Simulation summary

compound, case, functional, remark, overall reaction energy per atom removed [eV]
glassy AlF3, "reaction Al* + 3 F* + 3 H(Me2amd)(g) → Al vacancy + Al(Me2amd)3(g) + 3 HF(g) (Me2amd = N,N'-dimethylacetamidinate) at a top Al atom (originally bonded to 5 F), 1.39 nm² cell", rev-vdW-DF2//r2SCAN+rVV10, r2SCAN+rVV10 missed its lab check on which materials etch; one site of one small amorphous model, 4.61
fluorinated m-HfO2(-111) with 18.3 F/nm², "reaction Hf* + 4 F* + Ga(NMe2)3(g) → Hf vacancy + HfF3(NMe2)(g) + GaF(NMe2)2(g) at a top Hf atom (originally bonded to already come out onto the surface, 6.3 Å from its site, and has 6 F), in a rebuilt form of the surface, 1.31 nm² cell", HSE06-D3(BJ)//r2SCAN+rVV10, "r2SCAN+rVV10 missed its lab check on which materials etch; the surface has many rebuilt forms, and lower ones may exist; the surface is metastable, as it has a lower form", 3.00